r²SCAN+rVV10 run on BiLaO6Sb (#15) finished: formation energy = -2.11 eV atom⁻¹
DFT (r2SCAN) run on Fe6Pd intermetallic (#12) finished: formation energy = -0.04 eV atom⁻¹
DFT (r2SCAN) run on calcium gallium silicide (CaGa5Si3) (#12) finished: formation energy = -0.19 eV atom⁻¹
DFT (r2SCAN) run on C2CaO6Pb (#2) finished: formation energy = -1.96 eV atom⁻¹
r²SCAN+U run on Cu3MgO12Si4 (#11) finished: formation energy = -2.40 eV atom⁻¹
r²SCAN+rVV10 run on scandium tin selenide (Sc2SnSe5) (#12) finished: formation energy = -1.31 eV atom⁻¹
r²SCAN+U+rVV10 run on Co3F2O10Si4 (#2) finished: formation energy = -2.60 eV atom⁻¹
r²SCAN+U run on Ag2Cu3O4 (C2/m) finished: formation energy = -0.53 eV atom⁻¹
DFT (r2SCAN) run on LaCu2Au4 intermetallic (#33), no spin finished: formation energy = -0.45 eV atom⁻¹
r²SCAN+rVV10 run on Au4ClP (#141) finished: formation energy = 0.07 eV atom⁻¹
DFT (r2SCAN) run on hafnium niobium oxide (Hf2NbO6) (#14) finished: formation energy = -3.40 eV atom⁻¹
r²SCAN+U run on calcium copper oxide (CaCuO2) (#5) finished: formation energy = -1.88 eV atom⁻¹